{"compound": "clean Mo(110) vs. a-Si₃N₄, σ(NH₂) = 4.3 nm⁻², σ(NH) = 4.3 nm⁻²", "system": "initial uptake of Mo(CO)6 after the inhibitor benzotriazole (100 Pa; a full layer wherever it stays), partial pressure of the precursor: 10 Pa", "method": "transition-state theory on optB88-vdW//r²SCAN+rVV10 (no better than guessing on published processes)", "remark": "r2SCAN+rVV10 missed its lab check on sticking probabilities; first steps on ideal surfaces, not a film's selectivity; one patch of a glass that a learned potential made; the limits are for a further step that takes 1 s or no time; the slab has a lower form; this approach missed its lab check on selectivity; uptake on Mo(110) is rough", "log10 uptake-rate ratio, Mo(110) over Si₃N₄, at 250 °C (lower bound)": 11.0, "log10 uptake-rate ratio, Mo(110) over Si₃N₄, at 350 °C (lower bound)": 6.8, "upper bound on log10 of the uptake-rate ratio, Mo(110) to Si₃N₄, at 250 °C": 13.9, "upper bound on log10 of the uptake-rate ratio, Mo(110) to Si₃N₄, at 350 °C": 12.2}